{"compound": "wurtzite AlN", "space_group": "P63mc, hexagonal", "system": "Sr substitutional on Al (SrAl), charge 0, spin 1/2, about Cs symmetry, nucleus: Al with 4 N at 1.87 to 1.90 Å, 3.19 Å from the atom with the most spin", "method": "DD-PBE0 on HSE06 geometries", "quadrupole coupling eQVzz/h of ²⁷Al [MHz]": 2.17, "net spin on the atom (in its Voronoi cell) [electrons]": -0.001}
{"compound": "α-Al2O3", "space_group": "R-3c, rhombohedral", "system": "N substitutional on O complexed with a Ga substitutional on Al (NO–GaAl), charge 0, spin 1/2, about C1 symmetry, nucleus: Al with 5 O at 1.86 to 2.00 Å and 1 N at 1.89 Å, 1.89 Å from the atom with the most spin", "method": "DFT-HSE06", "quadrupole coupling eQVzz/h of ²⁷Al [MHz]": -6.12, "field-gradient asymmetry η": 0.44, "net spin on the atom (in its Voronoi cell) [electrons]": 0.002, "net s spin on the atom (in its PAW sphere) [electrons]": -0.002, "net p spin on the atom (in its PAW sphere) [electrons]": -0.003, "net d spin on the atom (in its PAW sphere) [electrons]": 0.002}